Computed values

formula; space group; system; method; remark; formation enthalpy [eV/atom]; experiment
GeC; #187; -; r2SCAN; doubtful: it includes the strain energy of another functional's geometry; 1.6; -
InLi3Se2; #67; -; rSCAN; doubtful: it includes the strain energy of another functional's geometry; -0.8; -
ordered Ge0.2Si0.8C; #160; -; SCAN; doubtful: it includes the strain energy of another functional's geometry; -0.2; -
ordered PbS0.5Se0.5; #129; -; revTPSS; doubtful: it includes the strain energy of another functional's geometry; -0.6; -
ordered In0.75Ga0.25As0.5Sb0.5; #8; -; LDA; -; -0.2; -
ordered Sr0.5Ca0.5Pd2As2; #12; -; SevenNet-0 (machine-learned potential); -; -0.8; -
MnFe2PtPd8; #25; -; PET-OMat-S (machine-learned potential); -; -0.2; -
Lu2GaYO6; P-6m2; -; LDA; -; -3.4; -
C2Si; #44; -; PET-OMAD-S (machine-learned potential); -; 0.2; -
AgCu2In; #216; -; PET-MAD-S 1.6 (machine-learned potential); -; 0.1; -
SrLaFe2O6; #123; -; optB88-vdW; doubtful: it includes the strain energy of another functional's geometry; -2.6; -
AgTaO3; #167; -; PBEsol; -; -2.0; -
ordered Mg0.2Hg0.6Zn0.2Te; #8; -; SevenNet-l3i5 (machine-learned potential); -; -0.4; -
Hf2Ti5IrSi8; #6; -; PET-OMat-S (machine-learned potential); -; -0.7; -
Ba3Fe2O5Te; #123; -; PBE; doubtful: it includes the strain energy of another functional's geometry; -1.9; -
HfSe2; -; sheet; rev-vdW-DF2; doubtful: it includes the strain energy of another functional's geometry; -1.3; -
Zr3Si3N8; #146; -; RPBE; doubtful: it includes the strain energy of another functional's geometry; -0.9; -
ordered Ga0.5In0.5P0.5Sb0.5; #12; -; LDA; -; 0.1; -
Hf3TaFe8; #156; -; SCAN; doubtful: it includes the strain energy of another functional's geometry; -0.2; -
Co2WTeO8; #3; -; r2SCAN+rVV10; doubtful: it includes the strain energy of another functional's geometry; -1.6; -
B8 BaO; -; -; PBE+D3(BJ); -; -2.6; BaO (Fm-3m): formation enthalpy = -133.4 kcal/mol (heat of oxidation per mole of metal)
CoRu2NiSi4; #6; -; PBE; -; -0.5; -
Ga2AlNAs2; #8; -; PBEsol; -; -0.4; -
HfTa3Si8; #38; -; PET-OMAD-S (machine-learned potential); -; -0.5; -
PdPtS2; #25; -; PET-OMat-S (machine-learned potential); -; -0.4; -
ordered Cd0.5Zn0.5S0.5Se0.5; #38; -; PET-OMat-S (machine-learned potential); doubtful: it includes the strain energy of another functional's geometry; -0.3; -
Bi3InSe3Te3; #160; -; PET-OMat-S+D3(BJ) (machine-learned potential); -; -0.3; -
AlBN2; #187; -; PET-MAD-S 1.6 (machine-learned potential); doubtful: it includes the strain energy of another functional's geometry; -0.5; -
ordered Ge1.5SnSi0.5N4; #6; -; PBEsol; doubtful; -0.2; -
spinel Sn3N4; #227; -; PBEsol; -; 0.0; -
SrCaGaSbO6; #82; -; MACE-MPA-0 (machine-learned potential); -; -2.4; -
antiperovskite Mn3GaC; -; ferromagnetic order; r2SCAN; doubtful: it includes the strain energy of another functional's geometry; -0.1; -